inyoite (CaB3O3(OH)5·4H2O) | GGA-PBEsol | calculated band gap Eg: 5.32 eV